## clean TiN(100) surface, reaction [C3H7O]* + Ru(tmm)(CO)3 → [C3H7O]Ru(tmm)(CO)2* + CO (Ru(tmm)(CO)3 = tricarbonyl(trimethylenemethane)ruthenium) at a full inhibitor layer of isopropanol (bound by iPrOH → C3H7O* + ½ H2; 5.0 per nm²), less one molecule per cell,, 1.78 nm² supercell, gas pressure 10 Pa
transition-state theory on optB88-vdW//r²SCAN+rVV10 results
remark: not checked against measurements; from a constrained structure, not a true saddle; its electronic state is in doubt; other bonds change too; the final products' energy is unknown; with estimated vibrations
common logarithm of the net per-site reaction rate in s⁻¹ at 150 °C, competition from other reactions ignored: -38.9
common logarithm of the net per-site reaction rate in s⁻¹ at 250 °C, competition from other reactions ignored: -31.9
common logarithm of the net per-site reaction rate in s⁻¹ at 350 °C, competition from other reactions ignored: -27.1

## a-HfO2 with a surface OH coverage of 6.7 per nm², reaction O-[C2H6ClSi]* + HfCl4 → O-HfCl3* + [C2H6ClSi]Cl at a full inhibitor layer of dichlorodimethylsilane (bound by SiMe2Cl2 + H* → SiC2H6Cl* + HCl; 3.3 per nm²), less one molecule per cell,, 1.19 nm² supercell, gas pressure 10 Pa
transition-state theory on HSE06-D3(BJ)//r²SCAN+rVV10 results
remark: not checked against measurements; an unconfirmed saddle; one patch of a glass that a learned potential made; other bonds change too; with estimated vibrations
common logarithm of the net per-site reaction rate in s⁻¹ at 150 °C, competition from other reactions ignored: -9.9
common logarithm of the net per-site reaction rate in s⁻¹ at 250 °C, competition from other reactions ignored: -6.8
common logarithm of the net per-site reaction rate in s⁻¹ at 350 °C, competition from other reactions ignored: -5.8

## clean (110) facet of W, reaction Si2Cl6 → Si(SiCl3)Cl2* + Cl* at a full inhibitor layer of butanethiol (bound by BuSH → C4H9S* + ½ H2; 6.1 per nm²), less one molecule per cell,, 1.48 nm² supercell, gas pressure 10 Pa
transition-state theory on r²SCAN+rVV10 results
remark: not checked against measurements; from a constrained structure, not a true saddle; other bonds change too; the product can fall back, so it assumes a further step that takes 1 s; the reference layer relaxed to a lower form; the top may be a constrained point on the way into the layer; with estimated vibrations
common logarithm of the net per-site reaction rate in s⁻¹ at 250 °C, competition from other reactions ignored: -8.6
common logarithm of the net per-site reaction rate in s⁻¹ at 400 °C, competition from other reactions ignored: -9.9
common logarithm of the net per-site reaction rate in s⁻¹ at 550 °C, competition from other reactions ignored: -10.7

## a-SiO2 with a surface OH coverage of 4.1 per nm², reaction [C4H12NSi]* + RuCpEt(CO)2 → [C4H12NSi]Ru(C5H5)Et(CO)* + CO (RuCpEt(CO)2 = dicarbonyl(cyclopentadienyl)(ethyl)ruthenium) at a full inhibitor layer of bis(dimethylamino)dimethylsilane (bound by SiMe2(NMe2)2 + H* → SiC4H12N* + C2H7N; 2.1 per nm²), 1.45 nm² supercell, gas pressure 10 Pa
transition-state theory on ωB97M-V//r²SCAN+rVV10 results
remark: not checked against measurements; from a constrained structure, not a true saddle; one patch of a glass that a learned potential made; the slab has a lower form; with estimated vibrations
common logarithm of the net per-site reaction rate in s⁻¹ at 150 °C, competition from other reactions ignored: -21.3
common logarithm of the net per-site reaction rate in s⁻¹ at 250 °C, competition from other reactions ignored: -17.5
common logarithm of the net per-site reaction rate in s⁻¹ at 350 °C, competition from other reactions ignored: -14.8

## a-Al2O3 with a surface OH coverage of 7.2 per nm², reaction C7H5O2* + H* → PhCOOH at a full inhibitor layer of benzoic acid (bound by PhCOOH + OH* → C7H5O2* + H2O; 4.5 per nm²), 1.11 nm² supercell
transition-state theory on optB88-vdW//r²SCAN+rVV10 results
remark: r2SCAN+rVV10 missed its lab check on layers' densities and losses; one patch of a glass that a learned potential made; the saddle may be that of another motion; the slab has a lower form
common logarithm of the net per-site reaction rate in s⁻¹ at 150 °C, competition from other reactions ignored: -0.8
common logarithm of the net per-site reaction rate in s⁻¹ at 250 °C, competition from other reactions ignored: 2.0
common logarithm of the net per-site reaction rate in s⁻¹ at 350 °C, competition from other reactions ignored: 3.8
common logarithm of the net per-site reaction rate in s⁻¹ at 450 °C, competition from other reactions ignored: 5.1

## amorphous MoO3 surface bearing 4.1 OH groups per square nanometer, a model of the native oxide on Mo metal, reaction MoCl5 → MoCl4* + Cl* at a full inhibitor layer of butylphosphonic acid (bound by BuPO3H2 + OH* → PC4H10O3* + H2O; 3.4 per nm²), 1.46 nm² supercell, gas pressure 10 Pa
transition-state theory on r²SCAN+rVV10 results
remark: not checked against measurements; a lower path may exist; a product has no bond to the surface, and might desorb; a structure isn't fully relaxed; a surface atom is drawn up, over an unknown barrier; from a constrained structure, not a true saddle; may be too low, as electrons probably enter the slab's coarsely sampled conduction band; one patch of a glass that a learned potential made; the product can fall back, so it assumes a further step that takes 1 s; with estimated vibrations
common logarithm of the net per-site reaction rate in s⁻¹ at 250 °C, competition from other reactions ignored: -1.6
common logarithm of the net per-site reaction rate in s⁻¹ at 400 °C, competition from other reactions ignored: -4.3
common logarithm of the net per-site reaction rate in s⁻¹ at 550 °C, competition from other reactions ignored: -6.0

## hydroxylated hexagonal La2O3(0001) (10.0 OH/nm²), reaction Ru(tmm)(CO)3 → RuC7H6O3* (in which the surface's O-H bond parts; Ru(tmm)(CO)3 = tricarbonyl(trimethylenemethane)ruthenium) at a full inhibitor layer of butanethiol (bound by BuSH + OH* → C4H9S* + H2O; 5.8 per nm²), less one molecule per cell,, 1.20 nm² supercell, gas pressure 10 Pa
transition-state theory on ωB97M-V//r²SCAN+rVV10 results
remark: not checked against measurements; a higher saddle may lie on the way; an unconfirmed saddle; other bonds change too; the product can fall back, so it assumes a further step that takes 1 s; the slab has a lower form; the surface has many forms, and lower ones may exist; with estimated vibrations
common logarithm of the net per-site reaction rate in s⁻¹ at 150 °C, competition from other reactions ignored: -33.9
common logarithm of the net per-site reaction rate in s⁻¹ at 250 °C, competition from other reactions ignored: -30.4
common logarithm of the net per-site reaction rate in s⁻¹ at 350 °C, competition from other reactions ignored: -27.9

## bare Ru(0001), reaction Ru(acac)3 → C15H20O6Ru* + H* (by C-H scission; Ru(acac)3 = tris(acetylacetonato)ruthenium) at a full inhibitor layer of aniline (bound by aniline → C6H6N* + ½ H2; 1.9 per nm²), 1.57 nm² cell, gas at 10 Pa
transition-state theory on r²SCAN+rVV10 results
remark: not checked against measurements; assumes that the H is carried off; from a constrained structure, not a true saddle; the top may be a constrained point on the way into the layer; with estimated vibrations
common logarithm of the net per-site reaction rate in s⁻¹ at 150 °C, competition from other reactions ignored: 2.4
common logarithm of the net per-site reaction rate in s⁻¹ at 250 °C, competition from other reactions ignored: 1.3
common logarithm of the net per-site reaction rate in s⁻¹ at 350 °C, competition from other reactions ignored: 0.5

## ZnO(0001) (wurtzite, hydroxylated, bridging OH 5.6/nm²), reaction HfCl4 → HfCl3* + Cl* at a full inhibitor layer of aniline (bound by aniline + OH* → C6H6N* + H2O; 4.9 per nm²), less one molecule per cell,, 1.44 nm² supercell, gas pressure 10 Pa
transition-state theory on r²SCAN+rVV10 results
remark: not checked against measurements; a product has no bond to the surface, and might desorb; a surface atom is drawn up, over an unknown barrier; from a constrained structure, not a true saddle; other bonds change too; the polar slab has an unscreened field; the top may be a constrained point on the way into the layer; with estimated vibrations
common logarithm of the net per-site reaction rate in s⁻¹ at 150 °C, competition from other reactions ignored: -6.6
common logarithm of the net per-site reaction rate in s⁻¹ at 250 °C, competition from other reactions ignored: -5.5
common logarithm of the net per-site reaction rate in s⁻¹ at 350 °C, competition from other reactions ignored: -4.8

## bare Cu(100), reaction [C4H9S]* + MoCl5 → Cl* + [C4H9S]MoCl4 at a full inhibitor layer of butanethiol (bound by BuSH → C4H9S* + ½ H2; 5.9 per nm²), 1.01 nm² cell, gas at 10 Pa
transition-state theory on r²SCAN+rVV10 results
remark: not checked against measurements; a lower path may exist; an inhibitor lifts off the surface, over an unknown barrier; each molecule is taken to wait as the bound ion; from a constrained structure, not a true saddle; includes a rearrangement of the surface; other bonds change too; the adsorbed precursor is ionized, so this holds only at about one per cell; the top may be a constrained point on the way into the layer; with estimated vibrations
common logarithm of the net per-site reaction rate in s⁻¹ at 250 °C, competition from other reactions ignored: -1.5
common logarithm of the net per-site reaction rate in s⁻¹ at 400 °C, competition from other reactions ignored: -1.2
common logarithm of the net per-site reaction rate in s⁻¹ at 550 °C, competition from other reactions ignored: -1.1

## a-TiO2 with a surface OH coverage of 4.1 per nm², reaction O-H* + TiCl4 → O-TiCl3* + HCl at a full inhibitor layer of acetylacetone (enol) (bound by Hacac + OH* → C5H7O2* + H2O; 2.0 per nm²), less one molecule per cell,, 1.46 nm² supercell, gas pressure 10 Pa
transition-state theory on ωB97M-V//r²SCAN+rVV10 results
remark: not checked against measurements; one patch of a glass that a learned potential made; with estimated vibrations
common logarithm of the net per-site reaction rate in s⁻¹ at 150 °C, competition from other reactions ignored: 3.8
common logarithm of the net per-site reaction rate in s⁻¹ at 250 °C, competition from other reactions ignored: 3.2
common logarithm of the net per-site reaction rate in s⁻¹ at 350 °C, competition from other reactions ignored: 2.7